Calculated properties

compound  system  functional  remark  net spin moment of the cell [μB]
InAs  sodium dopant on an indium site, site fraction 1/16  LDA  doubtful  0.001